Calculated properties

[DFT-r2SCAN] LaGaPoO6 (P-31c, no. 163): energy separation ΔE to the next valence band = 0.00 eV